First-principles data

| Formula | Space group | Functional | Bulk modulus [GPa] |
|---|---|---|---|
| CdC₅N₄H₅Cl₃ | P2₁/c | r2SCAN+rVV10 | 18 |
| ordered LiMg₀.₅Zn₀.₅ | F4̄3m | r2SCAN meta-GGA | 34 |
| PtSnO₄ | P2/m | r2SCAN meta-GGA | 214 |
| SrCa₁₁(O₂)₆F₁₂ | P1 | r2SCAN meta-GGA | 92 |
| Li₇Ti₁₁O₂₄ | C2/m | r2SCAN meta-GGA | 127 |
| Mn₂V₃O₈ | C2/m | r2SCAN+U | 149 |
| LaBi₃Ni₄O₁₂ | P1 | r2SCAN+U+rVV10 | 146 |
| TiRhZn | P3̄m1 | r2SCAN meta-GGA | 172 |
| ZrTiIr | Imma | r2SCAN meta-GGA | 185 |
| AgSeCN | R3m | r2SCAN meta-GGA | 26 |
| Mg₂OS | Pmmn | r2SCAN meta-GGA | 100 |
| Ru₄Rh₃ | P6₃/m | r2SCAN meta-GGA | 314 |
| ordered CdGe₀.₅Si₀.₅P₂ | I4̄ | r2SCAN+rVV10 | 81 |
| CuGa₇Si₈O₂₈ | P1 | r2SCAN meta-GGA | 127 |
| Y₄AsTe₃ | R3̄m | r2SCAN+rVV10 | 70 |
| ordered W₀.₇₅Mo₀.₂₅Se₂ | P6̄m2 | r2SCAN+rVV10 | 52 |